We ran r2SCAN meta-GGA on the Pd7Cu (110) surface (Fm-3m) and found that its surface energy is 1.80 J/m².

When the Er2Ni2Sn (100) surface (P4/mbm) (no spin) is calculated with r2SCAN meta-GGA, the surface energy is 1.45 J/m².

When the (111) surface of In4GeSe4 (Pa-3) is calculated with r2SCAN meta-GGA (remark: may be polar), the surface energy is 0.55 J/m².

We ran r2SCAN+rVV10 on the RhPt3Bi8 (110) surface (P2/m) and found that its surface energy is 0.84 J/m².

When the (131) surface of MnFeB3 (Cmcm) is calculated with r2SCAN meta-GGA, the surface energy is 1.87 J/m².

We ran r2SCAN+rVV10 on the NaFeAlH6 (0001) surface (P312) (no spin) and found that its surface energy is 0.56 J/m².

When the Y2Ge (10-10) surface (P-62m) is calculated with r2SCAN+rVV10, the surface energy is 1.23 J/m².

When the AgZn6Ga6 (010) surface (Immm) is calculated with r2SCAN meta-GGA (remark: perhaps lowered by a distortion), the surface energy is 0.39 J/m².

We ran r2SCAN+rVV10 on the Cu2MgSnTe4 (101) surface (I-4) and found that its surface energy is 0.51 J/m².

When the Mg3TeSe2 (101) surface (Cc) is calculated with r2SCAN meta-GGA, the surface energy is 0.47 J/m².

We ran r2SCAN meta-GGA on the LiMn3O6 (310) surface (C2/c) (remark: may be polar) and found that its surface energy is 1.06 J/m².

We ran r2SCAN meta-GGA on the NaTaS5 (10-1) surface (P2_1/c) and found that its surface energy is 0.16 J/m².